Calculated properties

compound	space group	case	functional	remark	result
gas-phase ion-pair formation e⁻ + Ni(C2Me2)(CO)3 → Ni(C2Me2)(CO)2⁻ + CO⁺ + e⁻	-	C2Me2: 2-butyne	PBE0-D3(BJ)//ωB97X-D3(BJ)	not checked against measurements; the double hybrid and the other functionals disagree	reaction threshold energy from thermochemistry at 0 K 14.26 eV
a Ga dangling bond (backed by three N) near the interface of SiO2 on the polar faces of GaN	-	0.7 Å into the GaN from interface 1, the Ga face, (0001), of GaN against SiO2, total charge 0, reaction: Ga-H + H′2 → Ga-H′ + HH′	HISS	one path at one site in one model; an end point may not be fully relaxed; more than one step, with one saddle converged; not checked against measurements	energy barrier from the initial state to the transition state 0.74 eV
fluorinated rutile SnO2(110) (9.3 F/nm²)	-	reaction Sn* + 4 F* + SiCl4(g) → Sn vacancy + SnF3Cl(g) + SiFCl3(g) at a top Sn atom (originally bonded to 5 O and 1 F), surface unit cell of 1.29 nm²	RPBE//r²SCAN+rVV10	r2SCAN+rVV10 missed its lab check on which materials etch; sensitive to the slab's thickness	net reaction energy per atom removed 1.82 eV
pristine Ru(0001)	-	C atom (in C5H5Co; bonded to H, 2 C and Co; one of 5 alike) of the adsorbed product of the step Co(C5H5)(CO)* → Co(C5H5)* + CO* (earlier: CoCp(CO)2 dissociates at its bond to CO), surface concentration Γ = 0.99 nm⁻²	PBEsol ΔSCF on r²SCAN+rVV10 geometries	its lab check passed, but had no case like this; not fully relaxed in its magnetic state; may be in another magnetic state; the product may have lower forms	E_B(C 1s) (E_F = 0, calibrated to one experimental line) 284.13 eV
monoclinic HfO2	P21/c	vacancy of O, charge -2, spin 1, on the O site with 4 Hf at a mean 2.20 Å, about C1 symmetry, nucleus: Hf with 6 O at 2.09 to 2.25 Å, 3.25 Å from the atom with the most spin	r²SCAN on HSE06 geometries	hardly checked against measurements for such a metal; the ground state is unsure; the orbital term is left out, and may be large; the isotropic part lacks core polarization	isotropic hyperfine coupling constant of ¹⁷⁷Hf -5.52 MHz; b(¹⁷⁷Hf) in A∥ = a + 2b 2.85 MHz
reaction Ti(CH3CH(CH3)O)N* → Ti(CH3CH(CH3)O)* + N* on N/Ti-terminated TiN(100)	-	-	harmonic transition-state theory on optB88-vdW//rev-vdW-DF2	the same calculation in rev-vdW-DF2 missed its lab check on barriers	lg(k_fwd/s⁻¹) at 200 °C -22.1; lg(k_fwd/s⁻¹) at 300 °C -15.8; lg(k_fwd/s⁻¹) at 400 °C -11.4; log10 of the reverse rate constant in s⁻¹ at 300 °C, per site at unit coverages 10.5
Y-doped monoclinic Hf0.5Zr0.5O2 (P21/c) with Y on 6.25% of cation sites and charge-compensating vacancies on 1.56% of O sites	-	epitaxially strained to the (001) plane of the polar phase at 0% biaxial strain, in its own lowest-energy orientation, single Hf15Zr15Y2O63 SQS	DFT (LDA)	not checked against measurements	direction-averaged clamped-strain static permittivity 17.9; static κ normal to the film at fixed strain, long axis out-of-plane, 2-fold axis in-plane 15.3; ε_∞ (mean) 5.06; minimum principal value of the static relative permittivity tensor at fixed strain 15.1; ε_2^S (static, ε_1^S ≤ ε_2^S ≤ ε_3^S, principal values) 19.0; largest eigenvalue of the static dielectric tensor at fixed strain 19.8
amorphous In-Ga-Zn-O (In:Ga:Zn = 4:1:1)	-	In atom (bonded to 5 O and 1 H; to 5 O without the defect; 2.40 Å from the defect) at interstitial H (charge -1; as H on metal; nearest metals In at 1.8 Å, In at 2.0 Å, In at 2.4 Å, In at 3.2 Å and In at 3.6 Å)	LAK on r²SCAN geometries	such values missed their lab check, which had only other elements; a learned potential made the glass; the structure isn't a minimum in HSE06; usually not the lowest form at this charge; includes a lasting rearrangement of the glass	¹¹⁵In quadrupolar coupling constant C_Q -232 MHz
CH3CH2CH2C adsorbed on Si-terminated tetragonal WSi2(112)	-	-	r²SCAN+rVV10//rev-vdW-DF2	the same calculation in rev-vdW-DF2 missed its lab check	reaction energy of formation from gaseous CH4 and gaseous H2 2.76 eV
gas-phase dissociative ionization e⁻ + Ta(tBu)Cl4 → TaCl4 + tBu⁺ + 2 e⁻	-	-	B2GP-PLYP-D3(BJ)//ωB97X-D3(BJ)	not checked against measurements	reaction threshold energy from thermochemistry at 0 K 8.80 eV
Br loss from SiBr2I* to give SiBrI* and Br* on the Si-terminated (210) facet of HfSi (axis convention b < c < a)	-	-	r²SCAN+rVV10//rev-vdW-DF2	not checked against measurements	reaction energy E_rxn, non-interacting separate adsorbates -0.41 eV
gaseous W(NtBu)2(NMe2)⁺	-	singlet, cation of: bis(tert-butylimido)(dimethylamido)tungsten	ωB97X-D3(BJ)	-	Hirshfeld charge on W 0.87 e; Hirshfeld charge on each tert-butylimido ligand -0.01 e; Hirshfeld charge of the dimethylamido group 0.15 e
reaction ScHCp2* → ScCp2* + H* on Al/Sc-terminated Al3Sc(111)	-	-	rev-vdW-DF2	this method puts whole depositions too far uphill	reaction energy E_rxn, non-interacting separate adsorbates -0.04 eV
loss of one H atom from adsorbed CHOH to the surface, forming HCO* and H*, on Si-terminated NiSi2(111)	-	-	harmonic transition-state theory on r²SCAN+rVV10//rev-vdW-DF2	the same calculation in rev-vdW-DF2 missed its lab check on barriers	lg(k_fwd/s⁻¹) at 200 °C 10.0; lg(k_fwd/s⁻¹) at 300 °C 10.5; lg(k_fwd/s⁻¹) at 400 °C 10.9; log10 of the reverse rate constant in s⁻¹ at 300 °C, per site at unit coverages 5.2
the first intermediate in the aqueous cleavage of the Si-N bond of Si(NH2)3-NHSiH3 (a cluster model of silicon nitride) by HF with acetic acid	-	3 further explicit waters, etchant at 1 mol/L, its parts already together, associative path; at this point: adduct	ωB97M-V/SMD//B3LYP-D4	-	bond order (Wiberg) of the Si–N linkage to the departing fragment 0.71; IAO partial charge of the central Si 1.75 e; partial charge on the leaving nitrogen from intrinsic atomic orbital analysis -1.16 e; Si-F Wiberg bond order (new bond) 0.44
amorphous In-Ga-Zn-O (In:Ga:Zn = 2:1:2)	-	In atom (neighbours O at 2.10, 2.13, 2.18, 2.34 and 2.46 Å; H at 1.92 Å; nearest metal In at 3.07 Å; 1.92 Å from the defect) at an O vacancy holding two H (charge +2; as one H on metal and a hydroxyl; the missing O was bonded to 2 In and 2 Zn; nearest metals In at 2.2 Å, In at 2.6 Å, Zn at 2.7 Å, Zn at 3.0 Å and In at 3.8 Å)	LAK ΔSCF on r²SCAN geometries	not checked against measurements; a learned potential made the glass; the structure isn't a minimum in HSE06; without the cell's charged background, about 0.2 eV higher per unit of positive charge	ΔBE(In 3d) relative to the In mean in the defect-free film 0.22 eV
cristobalite-like GeSe2	I-42d	H on Se's site, with the pure elements as reservoirs	rev-vdW-DF2 with HSE06 band edges	not checked against measurements	E_form (E_F at midgap) 1.21 eV; favoured charge state with the Fermi energy at the middle of the band gap -1 e
zincblende boron monophosphide	F-43m	Sn(P) defect, charge state -1	r²SCAN + T-matrix	not checked against measurements	resonant frequency of phonon–defect scattering 4.3 THz
Ir(CO)2(ads) → Ir(CO)(ads) + CO(ads) on Ir(111)	-	-	rev-vdW-DF2	this method missed its lab check	barrier height from the adsorbed reactant to the transition state 0.29 eV
gas-phase dissociative electron attachment e⁻ + VCp2 → VCp + Cp⁻	-	-	PBE0-D3(BJ)//ωB97X-D3(BJ)	not checked against measurements	reaction threshold energy from thermochemistry at 0 K 3.23 eV
germanium-I	-	O(i)–S(Ge), at the measured lattice, charge 0, C1 symmetry, local vibrational mode: the 3rd highest of 4, mainly a stretch of Ge-S	DFT-r2SCAN	-	harmonic frequency 357 cm⁻¹; harmonic frequency calculated in the 64-atom host supercell with one k-point 353 cm⁻¹; harmonic frequency with ³⁴S substituted for the defect's ³²S 348 cm⁻¹
a-Al2O3 slab with 7.2 surface OH per nm²	-	reaction O-H* + AlMe2(OiPr) → O-AlMe(OiPr)* + CH4 (AlMe2(OiPr) = isopropoxodimethylaluminium), cell footprint 1.11 nm², gas pressure set to 10 Pa	transition-state theory on ωB97M-V//r²SCAN+rVV10	r2SCAN+rVV10 missed its lab check on sticking probabilities; includes a surface proton's move; one patch of a glass that a learned potential made; the slab has a lower form; with estimated vibrations	log10 of the forward rate constant from the adsorbed state (s⁻¹) at 250 °C 4.1
4-layer stack of BN in Ab Bc Ca Ac stacking	-	bottom-up stacking notation, uppercase anions	rev-vdW-DF2	not checked against measurements	average electrostatic potential at the atoms of layer 2 relative to those of layer 1 (layers numbered from the bottom) 162.7 mV; average electrostatic potential at the atoms of layer 3 relative to those of layer 2 (layers numbered from the bottom) 139.2 mV; average electrostatic potential at the atoms of layer 4 relative to those of layer 3 (layers numbered from the bottom) -24.0 mV
Ti_2 cluster on the clean TiC(100) surface	-	minimum-energy surface-parallel geometry	r²SCAN+rVV10	-	min. d(Ti–Ti), intracluster 2.63 Å; shortest distance to a surface C atom 2.03 Å; net Bader charge of the cluster 1.82 e; Σm_Hirshfeld over the cluster atoms (spin only) 1.5 μB; E_adh (vs. isolated cluster at its as-adsorbed geometry, positive if bound) 6.42 eV